InAgTe2 (I-42m, tetragonal), ε_biax = +1% in the (110) plane, all other strains zero; HSE06; calculated direct band gap: 1.694 eV [measured: unstrained InAgTe2 (I-42d): smallest direct gap 1.12 eV (300 K, absorption)]
NiSc2InMg (Cmcm, orthorhombic); TM; D(E) averaged from about 0.4 eV below to about 0.4 eV above EF: 0.608 states/eV per atom
AuCsCl6 (R-3, rhombohedral); r2SCAN (remark: doubtful); mh* (harmonic average over directions): 4.965 m_e
ordered RbKSe0.75S0.25 (Pm, monoclinic); PBEsol; bulk modulus B: 18 GPa
Ge3O4 (Pbam); PET-MAD-S 1.6 (machine-learned potential); volume per atom: 13.1 A^3/atom
Hg4Zn2Se5Te (P3m1, trigonal), ε_biax = +3% in the (10-10) plane, all other strains zero; PET-MAD-S 1.6 (machine-learned potential); strain energy: 16.75 meV/atom; ⟨σ∥⟩ (tension positive): 2.970 GPa
In2Al3As3P2 (R3m), at 1.5 GPa; HSE06; calculated band gap: 2.11 eV
ordered Y3Zn2Al0.5Ga0.5 (C2/m, monoclinic); r2SCAN; heat of formation: -0.47 eV/atom